DFT results

With rev-vdW-DF2, we obtain for NO adsorbed on the (111) face of rhodium already covered with 1.9 cyclopentadienyl ligands per square nanometer (1.57 nm² cell) a d(N_ads–Rh_surf), shortest of 2.01 Å and an internal N-O bond length of the adsorbate of 1.23 Å.